Q: What does DFT-LDA give for NbRuO4 (space group Cmmm) (remark: doubtful: it includes the strain energy of another functional's geometry)?
A: The formation energy is -2.17 eV/atom.

Q: What does DFT (PBE) give for tetragonal TiSrO3 (space group I4/mcm) (-3% biaxial strain parallel to (001), zero out-of-plane strain) (remark: doubtful)?
A: The lowest optical phonon at the zone centre (negative if imaginary) is -78.83 cm⁻¹.